The complex formed by substitutional Li on the Al site and substitutional Hf on the Al site (Li$_{\mathrm{Al}}$–Hf$_{\mathrm{Al}}$) in aluminum nitride (charge 0, spin 1/2, about C1 symmetry, nucleus: N with 3 Al at 1.89 to 1.91 Å and 1 Li at 2.26 Å, with the most spin) was studied in r²SCAN on HSE06 geometries, where its C$_{Q}$(¹⁴N) equals 5.32 MHz and its spin density integrated over the atom's Voronoi cell equals 0.729 electrons. Within r²SCAN on HSE06 geometries, the complex formed by a vacant B site and substitutional S on the N site (Va$_{\mathrm{B}}$–S$_{\mathrm{N}}$) in boron nitride [No. 216] (charge +1, spin 1/2, about Cs symmetry, nucleus: N with 3 B at 1.53 to 1.55 Å, with the most spin, mean of 2 alike) (remark: may be spin-contaminated) is found to have a C$_{Q}$(¹⁴N) of 2.46 MHz and a spin density integrated over the atom's Voronoi cell of 0.559 electrons. The complex formed by substitutional Sn on the Ga site and substitutional Fe on the Ga site (Sn$_{\mathrm{Ga}}$–Fe$_{\mathrm{Ga}}$) in gallium nitride (charge +1, spin 5/2, about Cs symmetry, nucleus: N with 2 Ga at 1.96 Å, 1 Fe at 1.99 Å and 1 Sn at 2.04 Å, 1.99 Å from the atom with the most spin) was studied in r²SCAN on HSE06 geometries, where its C$_{Q}$(¹⁴N) equals 1.13 MHz and its spin density integrated over the atom's Voronoi cell equals 0.162 electrons.